formula, system, method, remark, impurity segregation energy with respect to the substitutional position in bulk Ru (negative = attractive) [eV]
Zr at the symmetric [11̄00] tilt grain boundary with (112̄1) boundary plane in hcp Ru, "solute swapped for a Ru atom 1.9 Å from the plane of the boundary, one per 0.84 nm² of boundary area", r2SCAN, this method missed its lab check, -0.34